PBEsol on HSE06 geometries run on zincblende BN, oxygen–vacancy complex (O_{N}–V_{B}), charge state 0, S = 1, approximately C_3v symmetry (remark: such values missed their lab check; not corrected for spin contamination) finished: axial ZFS DSS from the spin-spin interaction alone = 3293 MHz, absolute value of the rhombic ZFS parameter E (spin-spin part) = 0.00 MHz
LAK with a full core hole on r²SCAN geometries run on non-crystalline In-Ga oxide of metal composition In:Ga = 2:1, O atom (neighbours In at 2.11 Å (which has 5 O), In at 2.12 Å (6 O), In at 2.29 Å (5 O), In at 2.57 Å (6 O); 2.57 Å from the defect) at an O vacancy (charge 0; the missing O was bonded to 3 In; nearest metals In at 1.6 Å, In at 1.9 Å, In at 2.3 Å, In at 3.3 Å and In at 3.5 Å), spectrum broadened by 1 eV, photon energies calibrated using the experimental ZnO peak (remark: such values missed their lab check; a learned potential made the glass) finished: E_onset (O K-edge, σ = 0.25 Mb) = 531.02 eV, normalized first moment of the O K-edge XAS spectrum over 528–548 eV = 537.65 eV, photon energy of the 1st of 4 absorption maxima at the oxygen K edge = 532.5 eV, absorption peak position E_peak at the O K edge (peak 2 of 4) = 534.2 eV, O K-edge absorption peak energy (3rd of 4 peaks) = 536.5 eV, oxygen K-edge absorption peak energy (4th of 4 peaks) = 540.2 eV
DFT-r2SCAN run on TaN (space group P-62m), decohesion between adjacent (0001) planes, ε phase, cleaved through an atomic plane whose atoms are split between the two halves, N-terminated on one side and Ta+N-terminated on the other (remark: r2SCAN probably overstates the clean faces' magnetism; this cut was chosen for its relaxed work, and a flat one may break fewer bonds) finished: unrelaxed E_sep (opening δ = 1.05 Å) = 5.239 J/m^2, unrelaxed E_sep (opening δ = 1.4 Å) = 6.268 J/m^2, unrelaxed E_sep (opening δ = 1.9 Å) = 7.046 J/m^2, unrelaxed E_sep (opening δ = 2.6 Å) = 7.703 J/m^2, unrelaxed E_sep (opening δ = 3.6 Å) = 8.077 J/m^2, unrelaxed W_sep at large separation = 8.276 J/m^2
DFT-r2SCAN run on a-InGaZnO (In:Ga:Zn = 2:1:2), O atom (bonded to 2 In and 1 Zn; 3.06 Å from the defect) at interstitial H (charge +1; as a hydroxyl; nearest metals Zn at 2.4 Å, In at 2.7 Å, In at 2.7 Å, In at 2.8 Å and Zn at 2.9 Å) (remark: not checked against measurements; a learned potential made the glass; without the cell's charged background, about 0.2 eV higher per unit of positive charge; with the core hole its sign may differ) finished: O 1s BE shift (initial state only) vs. mean O BE of the defect-free film = -0.43 eV, initial-state O 1s core-level shift (CLS) from the same atom's binding energy in the pristine structure = -0.14 eV
HSE06 on r²SCAN geometries run on GaAlAs2 (P-4m2) with Se on 6.25% of the As sites (1.4×10²¹ cm⁻³), ordered alloy, periodic array of neutral dopants, at the undoped r2SCAN lattice, no spin-orbit coupling (remark: not checked against measurements) finished: dopant scattering strength for electrons 0.00 eV from the band edge at scattering vector 1.11 Å⁻¹, as rms matrix element times cell volume = 44 eV Å³
G0W0@ωB97X-D3(BJ)//ωB97X-D3(BJ) run on gaseous OF, name: oxygen monofluoride (remark: not checked against measurements) finished: ionisation energy of occupied level 7, counted from the highest, degenerate levels grouped = 20.1 eV, ionisation energy of occupied level 8, counted from the highest, degenerate levels grouped = 29.5 eV, ionisation energy of occupied level 9, counted from the highest, degenerate levels grouped = 31.2 eV, ionisation energy of occupied level 11, counted from the highest, degenerate levels grouped = 41.3 eV
r²SCAN ΔSCF on r²SCAN+rVV10 geometries run on bare, unpassivated (100) TiN, C atom (bonded to H and 2 C; one of 5 alike) of intact adsorbed aniline, coverage = 0.86/nm2 (remark: not checked against measurements) finished: core-level C 1s binding-energy shift (relative to C bonded to H and 2 C in gaseous aniline, a mean over 5 such atoms, after adding the adsorbate-free surface's work function) = -2.01 eV, initial-state part of the C 1s shift (relative to C bonded to H and 2 C in gaseous aniline, a mean over 5 such atoms, after adding the adsorbate-free surface's work function) = 0.87 eV, final-state (screening) part of the C 1s shift (relative to C bonded to H and 2 C in gaseous aniline, a mean over 5 such atoms, after adding the adsorbate-free surface's work function) = -2.88 eV
r²SCAN+rVV10 run on Ni6 cluster adsorbed on clean TiC(100), not reacted with the substrate (remark: this method missed its lab check) finished: relative energy of the upright or heaped isomer with respect to the flat-lying isomer = 0.31 eV
DD-r²SCAN run on rutile GeO2, substitutional cadmium impurity at the germanium site, most stable configuration of each charge state (remark: not checked against measurements) finished: ε(0/-1) − Ev = 1.33 eV, linear pressure coefficient of ε(0/-1) − E_VBM = 22 meV/GPa, d[EC − ε(0/-1)]/dP = 30 meV/GPa
PBEsol ΔSCF on HSE06 geometries run on Si(001) with an overlayer of HfO2, Hf atom (bonded to 6 O at 2.06 to 2.42 Å; 2.1 Å from the defect's centre; 6.8 Å into the amorphous HfO2 from the interface) at an O vacancy (charge 0; 5.3 Å into the amorphous HfO2 from the interface) in a stack (remark: atoms' shifts narrowly missed their lab check; one small model of the interface; the frozen core made Hf's shifts 21% too large in test molecules) finished: Hf 4f XPS peak shift toward higher binding energy from the average position inside the amorphous HfO2 before the defect is introduced = -0.49 eV, Hf 4f binding energy shift due to initial-state effects, relative to the line averaged over the interior of the amorphous HfO2 before the defect is introduced = -0.01 eV, core-hole relaxation contribution to the Hf 4f chemical shift vs. the defect-free a-HfO2 interior average = -0.48 eV
PBEsol ΔSCF on r²SCAN+rVV10 geometries run on OH-terminated amorphous HfO2 (6.7 OH nm⁻²), surface Hf atom (bonded to 6 O, and to N of the adsorbate; 3.0 Å below the adsorbate-free surface's top heavy atom) beside intact adsorbed Al(NMe2)3, coverage = 0.84/nm2 (remark: its lab check passed, but had no case like this; one small patch, and a learned potential made the glass; its calibration, in a metal, may not carry over; at best metastable, as a reacted form is lower; less sure for a transition metal in a compound) finished: EB(Hf 4f7/2) (adsorbate-free surface E_vac = 0, calibrated to one experimental line) = 20.51 eV
DFT-HSE06 run on antiferrodistortive SrTiO3, substitutional osmium impurity at the titanium site, charge -1, spin 1/2, about C4h symmetry, nucleus: Ti with 6 O at 1.90 to 1.99 Å, 3.89 Å from the atom with the most spin, mean of 4 alike (remark: hardly checked against measurements for such a metal; some of the distortion may be the host's own) finished: principal titanium-47 hyperfine parameter closest to zero = 0.26 MHz, intermediate-magnitude principal value of the ⁴⁷Ti hyperfine tensor = 0.93 MHz, largest-magnitude principal value of the ⁴⁷Ti hyperfine tensor = 1.73 MHz, core correction A1c to the isotropic ⁴⁷Ti HFCC = 0.15 MHz
rev-vdW-DF2 run on Ni(111) (FM state) with Sc on one Ni site 4.0 Å deep (remark: this method missed its lab check on pure metals) finished: incorporation energy of Sc in place of Ni with respect to crystalline Sc and ferromagnetic crystalline Ni = -1.03 eV
transition-state theory on r²SCAN+rVV10 run on amorphous SiO_x network with stoichiometry x = 1.75 (represented by Si40O70), reaction Si-Si + HBr → Si-Br + H-Si of one molecule with one Si-Si bond, one typical bond, r = 2.32 Å, attacked Si with CN_O = 3 and CN_Si = 1, leaving Si with CN_O = 2 and CN_Si = 2, leaving-atom angles to the bond 106°/106°/117° (remark: not checked against measurements; the glass is a bond-switching model; other bonds change too; no tunnelling or back reaction) finished: log10 of the pre-exponential factor in s⁻¹ at 900 °C, including the zero-point contribution = 12.7
G₀W₀@r²SCAN + r²SCAN relaxation energies run on c-BP, substitutional iridium impurity at the boron site (remark: spin-orbit coupling matters here, and is left out; less sure for a partly filled d or f shell; not converged with the cell's size; not checked against measurements) finished: ε(+2/+1) − Ev = 0.30 eV, ε(+1/0) − Ev = 1.03 eV
DFT-r2SCAN run on bulk InP (F-43m) in which 3.12% of the indium sites are occupied by mercury (impurity density 6.1×10²⁰ cm⁻³), periodic doping with neutral atoms, cell held at the pristine r2SCAN+rVV10 size and shape (remark: the same calculation in HSE06 missed its lab check) finished: effect of spin-orbit interaction on the optical effective mass m*_opt (pure host, rigid bands, equal hole count) = 7 %
r²SCAN+rVV10 on r²SCAN geometries run on amorphous As2Se3 with one added Ru atom, εF = Eg/2, referenced to the VBM (remark: the same calculation in r2SCAN missed its lab check; a learned potential made the glass; the guest binds to a flaw of the glass in some cells) finished: thermodynamically stable charge state = 0.00 e
rev-vdW-DF2 run on Si3H8 on IrSi(011) (axes b < a < c), Si termination, precovered with 7.6 Cl per nm², periodic surface cell of 1.57 square nanometres finished: q_ads (Bader) = 0.02 e, ΔΦ_ads = -0.01 eV, harmonic ν_max of the adsorbate = 2168 cm⁻¹
rev-vdW-DF2 run on reaction Ir(acac)(CO)2* → Ir(acac)(CO)* + CO* on Ir(211) precovered with 7.7 NH per nm², 1.82 nm² cell, acac: acetylacetonate (remark: this method missed its lab check on clean surfaces' barriers; the barrier may be far too high, as the path may not begin at the reactant's lowest pose; the surface itself rearranges; the layer rearranges into a higher form than its reference, and a lower one may exist) finished: apparent activation energy relative to the gas-phase reactant = -1.49 eV, ETS(covered) − ETS(clean), both relative to the gas phase = 2.85 eV
DFT-r2SCAN run on oxygen interstitial near the heterointerface of an amorphous HfO2 film on amorphous InGaZn4O7, 0.5 Å from interface 1 in a-InGaZn4O7, bonded to 2 O for q = +2 and to 2 Hf + 1 Zn for q = -2, EF at the VBM of a-InGaZn4O7, relative to O2 molecules (remark: one site in one model; its depth differs with its charge; not checked against measurements) finished: formation energy (q = +2) = 0.12 eV, formation energy (q = +1) = 0.64 eV
LAK ΔSCF on r²SCAN geometries run on amorphous Al2O3 layer between (001)-oriented TaN electrodes, O atom (bonded to 3 Al at 1.74 to 1.79 Å; 4.7 Å into the amorphous Al2O3 from the electrode's outer plane) in a stack (remark: atoms' shifts narrowly missed their lab check; one small model of the interface; the stack has a lower, rebuilt form; the oxide's binding energies are probably too high) finished: O 1s core-electron binding energy (CEBE) from the Fermi level, with one-line calibration to experiment = 533.18 eV
r²SCAN ΔSCF on HSE06 geometries run on non-crystalline ZrO2 layer over a non-crystalline SiO2 underlayer, O atom (bonded to 2 Si at 1.70 to 1.73 Å and 1 Zr at 2.31 Å; 3.8 Å from the defect's centre; 0.2 Å into the amorphous ZrO2 from the interface) at an O vacancy (charge +2; 3.1 Å into the amorphous SiO2 from the interface) in a stack (remark: atoms' shifts narrowly missed their lab check; one small model of the interface) finished: EB(O 1s, with defect) − EB(O 1s, same atom without defect) = 1.81 eV
RPBE//r²SCAN+rVV10 run on (0001) surface of GaN with an F : top-Ga ratio of 3 : 4, ligand transfer F* + TiCl4 → Cl* + TiFCl3, which hands Cl to a top Ga atom (originally bonded to 3 N and 3 F), in-plane supercell area: 1.40 nm2 (remark: r2SCAN+rVV10 missed its lab check on barriers; a higher saddle may lie on the way; a lower path may exist; a more strongly bound state lies off this path; other bonds change too; the polar slab has an unscreened field; the saddle may be that of another motion) finished: overall barrier including desorption (largest rise from any state to a later one) = 0.24 eV
r²SCAN ΔSCF on r²SCAN+rVV10 geometries run on clean (111) surface of rhodium, N atom (in CH3N; bonded to C, and to 3 Rh of the surface) of the adsorbed product of the step NMe2* → NMe* + CH3* (earlier: NMe2 is adsorbed alone), coverage = 1.01/nm2 (remark: its lab check passed, but had no case like this; the product may have lower forms) finished: EB(N 1s) (EF = 0, calibrated to one experimental line) = 397.99 eV
rev-vdW-DF2 run on Ru(C6H6) adsorbed on RuAl(110) exposing both Al and Ru atoms finished: shortest Ru_ads–Ru_surf distance = 2.46 Å, nearest surface Al distance from adsorbate Ru = 2.76 Å, r_max(Ru–C), adsorbate-internal bonds = 2.29 Å, longest C-C bond length in the adsorbate = 1.43 Å
DFT-r2SCAN run on TaB2 (space group P6/mmm), vacancy-mediated calcium diffusion, on the Ta sublattice, in a pair with one Ta vacancy (remark: not checked against measurements; the ideal crystal is unstable in this method; activation energies built on it missed their lab check) finished: migration energy in the (001) plane = 6.43 eV, upper bound on the migration barrier for three-dimensional diffusion = 9.45 eV, highest transition-state energy among the impurity hops, referenced to the ground-state impurity–vacancy complex = 5.00 eV
optB88-vdW//rev-vdW-DF2 run on dissociation of adsorbed CH3CH2I into adsorbed C2H5 and I on Ru(0001) with 1.9 preadsorbed Cp ligands per nm², periodic surface cell of 1.59 square nanometres (remark: the same calculation in rev-vdW-DF2 missed its lab check on clean surfaces' barriers; further bonds break past the saddle) finished: forward activation barrier from the adsorbed reactant = 0.11 eV, reverse activation barrier from the separately adsorbed products = 1.40 eV
r²SCAN+rVV10//rev-vdW-DF2 run on reaction MoO2(acac)2* → MoO(acac)2* + O* on Mo(321) precovered with 5.4 CH3 per nm², 1.67 nm² cell, acac: acetylacetonate (remark: the same calculation in rev-vdW-DF2 missed its lab check on clean surfaces' barriers; the layer rearranges into a higher form than its reference, and a lower one may exist; the barrier may be far too high, as the path may not begin at the reactant's lowest pose; the search may have missed a lower arrangement of the layer) finished: forward activation barrier from the adsorbed reactant = 1.69 eV
DFT-r2SCAN run on non-crystalline In-Ga oxide of metal composition In:Ga = 1:1, In atom (bonded to 5 O; 3.78 Å from the defect) at an O vacancy holding one H (charge +1; as H on metal; the missing O was bonded to 3 Ga; nearest metals Ga at 1.7 Å, Ga at 2.0 Å, Ga at 2.3 Å, Ga at 3.3 Å and In at 3.5 Å) (remark: not checked against measurements; a learned potential made the glass; without the cell's charged background, about 0.2 eV higher per unit of positive charge; with the core hole its sign may differ) finished: In 1s BE shift (initial state only) vs. mean In BE of the defect-free film = 0.30 eV, initial-state In 1s core-level shift (CLS) from the same atom's binding energy in the pristine structure = 0.46 eV
DFT-HSE06 run on AlN, gallium–lithium complex (Ga_{Al}–Li_{Al}), charge state 0, S = 1, approximately Cs symmetry finished: summed spin population Σρ(Al) = 0.00 electrons, summed spin population Σρ(Ga) = -0.01 electrons, summed spin population Σρ(Li) = 0.06 electrons, summed spin population Σρ(N) = 1.95 electrons
HSE06 on r²SCAN geometries run on amorphous Ga-Zn oxide (Ga:Zn = 1:2), O atom (bonded to 4 Zn; 3.94 Å from the defect) at an O vacancy holding one H (charge +1; as H on metal; the missing O was bonded to 1 Ga and 3 Zn; nearest metals Ga at 1.8 Å, Zn at 2.3 Å, Zn at 2.4 Å, Zn at 2.5 Å and Zn at 3.6 Å) (remark: such values missed their lab check; a learned potential made the glass) finished: oxygen-17 quadrupolar coupling C_Q = -1.84 MHz
DFT-r2SCAN run on Mo3Al (space group Pm-3n), Be migration by the vacancy mechanism, starting from Be on Mo's site and a vacancy of Mo, whose lowest pair has Be moved to Al's site (remark: not checked against measurements; the host rearranges differently round the pair and the lone vacancy) finished: Eb(solute–vacancy), with Eb > 0 for attraction = 0.72 eV